Calculated properties

PbSn3Au2Sr3 (#8) was studied in SOGGA, where its density of states within about 0.4 eV of the Fermi energy equals 0.417 states/eV per atom and its enthalpy of mixing ΔH_mix from the C2/m end members Sr3Au2Sn4 and Sr3Au2Pb4 equals 5.816 meV/atom.